Calculated properties

## Ba3ZrS5 (I4/mcm)
r2SCAN+SOC results
hole-band spin splitting: 0.00 meV
valence-band linear Rashba/Dresselhaus spin-splitting coefficient: 0.00 eV Å
spin-orbit-induced spin splitting in the conduction band: 0.00 meV
CB spin-splitting coefficient α: 0.00 eV Å